Computed values

the reaction Ru(cyclo[CCHCHCHCHCH])(tmm)* → Ru(tmm)* + cyclo[CCHCHCHCHCH]* on Ru(0001) (tmm: trimethylenemethane) was studied in harmonic transition-state theory on optB88-vdW//rev-vdW-DF2 (remark: the same calculation in rev-vdW-DF2 missed its lab check on barriers), where its log10 k_fwd (s⁻¹) at 200 °C equals 4.5, its log10 k_fwd (s⁻¹) at 300 °C equals 6.0, its log10 k_fwd (s⁻¹) at 400 °C equals 7.0 and its lg(k_rev/s⁻¹) at 300 °C, site-normalised, unit coverages equals 10.8.

Within harmonic transition-state theory on RPBE//rev-vdW-DF2, the reaction MoO(acac)2(OH)* → MoO2(acac)2* + H* on Mo(110) (acac: acetylacetonate) (remark: the program warned about an electronic state) is found to have a log10 k_fwd (s⁻¹) at 200 °C of 2.2, a log10 k_fwd (s⁻¹) at 300 °C of 4.1 and a log10 k_fwd (s⁻¹) at 400 °C of 5.5.